Calculated properties

formula	case	theory	remark	result
N vacancy with added O near the interface of SiO2 on Si3N4 (model 2)	depth in a-Si3N4 = 0.0 Å, relative to interface 1	r²SCAN	one site in one model; not checked against measurements	Eb(O) at constant q = 0 (vs. free O atom, Eb > 0 means bound) 7.67 eV; Eb(O) at constant q = -1 (vs. free O atom, Eb > 0 means bound) 7.56 eV; binding energy with respect to atomic O (positive = exothermic binding) at EF = EV + Eg/2 of amorphous Si3N4 7.67 eV; binding energy with respect to atomic O (positive = exothermic binding) at EF = EC of amorphous Si3N4 7.56 eV
regular As-As bond with added O near the interface of Al2O3 on As-terminated GaAs(001)	1.0 Å beneath the top (001) surface of GaAs, As-terminated, in contact with Al2O3, interface 1	r²SCAN	one site in one model; the passivant doesn't stay bonded at the defect; includes a wider rearrangement of the stack; not checked against measurements	binding energy relative to an isolated O atom with the Fermi level at midgap of GaAs (positive = bound) 5.21 eV; O binding energy relative to the gas-phase atom (positive when bound, electron chemical potential at the GaAs CBM) 6.06 eV